{"formula": "[Fe(C2HO4)(H2O)5]²⁺ complex in water", "case": "octahedral, sextet, ligand bound by 1 carboxyl O, protonated at carboxyl O; ligand, in any protonation state: oxalate", "xc": "B3LYP-D4/C-PCM with no outer waters", "internuclear distance between the most positively charged H and the O bonded to it [Å]": 0.973, "E_ZPE [kJ/mol]": 426.1, "CN_Fe": 6}
{"formula": "[Co(H2P2O7)(H2O)4](aq)", "case": "octahedral, quartet, ligand bound by 2 phosphoryl O, protonated at phosphoryl O ×2; ligand, in any protonation state: pyrophosphate", "xc": "B3LYP-D4/C-PCM with no outer waters", "internuclear distance between the most positively charged H and the O bonded to it [Å]": 0.973, "E_ZPE [kJ/mol]": 399.5, "CN_Co": 6}